{"compound": "Zn2SiO4", "space_group": "I-42m", "system": "(101) surface, 8.1 Å film", "method": "DFT (r2SCAN)", "surface energy [J/m²]": 0.80}
{"compound": "IrIn3", "space_group": "Pnma", "system": "(110) surface, 13.9 Å film", "method": "DFT (r2SCAN)", "surface energy [J/m²]": 0.88}
{"compound": "Cd5S2Te3", "space_group": "Imm2", "system": "(100) surface, 4.4 Å film", "method": "PET-OMat-S+D3(BJ) (machine-learned potential)", "surface energy [J/m²]": 0.35}
{"compound": "hexagonal ZrIrP", "space_group": "P-62m", "system": "(10-10)-oriented surface, 22.1 Å thick film", "method": "hybrid DFT (HSE06)", "remark": "doubtful: it includes the strain energy of another functional's geometry", "surface energy [J/m²]": 2.16}
{"compound": "RbNbAsO5Cl", "space_group": "P4/nmm", "system": "(100) surface, 13.4 Å film", "method": "MS0", "remark": "doubtful: it includes the strain energy of another functional's geometry", "surface energy [J/m²]": 0.42}
{"compound": "alpha-PbO2", "system": "(010)-oriented surface, 11.9 Å thick film", "method": "DFT-PBEsol", "surface energy [J/m²]": 0.98}
{"compound": "tetragonal LaRhGeO", "space_group": "P4/nmm", "system": "(100)-oriented surface, 10.3 Å thick film", "method": "DFT-PBEsol", "surface energy [J/m²]": 1.40}
{"compound": "cubic RuCoGaGe", "space_group": "F-43m", "system": "(110)-oriented surface, 8.3 Å thick film", "method": "HSEsol", "remark": "doubtful: it includes the strain energy of another functional's geometry", "surface energy [J/m²]": 1.58}
{"compound": "PtAuAg2", "space_group": "R-3m", "system": "(11-20) surface, 4.2 Å film", "method": "DFT (r2SCAN)", "surface energy [J/m²]": 1.37}
{"compound": "Ba2CdBi2", "space_group": "Cmc21", "system": "(100) surface, 5.0 Å film", "method": "HSEsol", "remark": "doubtful: it includes the strain energy of another functional's geometry", "surface energy [J/m²]": 0.54}
{"compound": "rhombohedral FeNi6", "space_group": "R-3", "system": "(10-11)-oriented surface, 12.3 Å thick film", "method": "hybrid DFT (HSE06)", "remark": "doubtful: it includes the strain energy of another functional's geometry", "surface energy [J/m²]": 1.95}
{"compound": "Sc3Zn2Ga", "space_group": "P4/mmm", "system": "(110) surface, 9.3 Å film", "method": "hybrid DFT (HSE06)", "remark": "doubtful: it includes the strain energy of another functional's geometry", "surface energy [J/m²]": 1.43}
{"compound": "NaCl-type AmP", "system": "(110)-oriented surface, 11.9 Å thick film", "method": "DFT-PBEsol", "surface energy [J/m²]": 1.41}
{"compound": "tetragonal Zr2Sn", "space_group": "I4/mmm", "system": "(110)-oriented surface, 13.1 Å thick film", "method": "DFT (r2SCAN)", "surface energy [J/m²]": 1.45}
{"compound": "tetragonal MnPd4", "space_group": "I4/m", "system": "(001)-oriented surface, 5.9 Å thick film", "method": "vdW-DF-C09", "remark": "not the ground state; doubtful: it includes the strain energy of another functional's geometry", "surface energy [J/m²]": 2.13}
{"compound": "rhombohedral InBiSe2", "space_group": "R3m", "system": "(11-20)-oriented surface, 6.3 Å thick film", "method": "PET-OMat-S (machine-learned potential)", "surface energy [J/m²]": 0.31}